Computed values

Cu₃Ag in Imma, No. 74 by EAM (force field) → lowest optical phonon at the zone centre (negative if imaginary) 92.99 cm⁻¹
Sc2Cu2Sn in P4/mbm, (100) surface, 7.1 Å film by r2SCAN+SOC (remark: doubtful) → density of states within about 0.2 eV of the Fermi level 0.702 states/eV per atom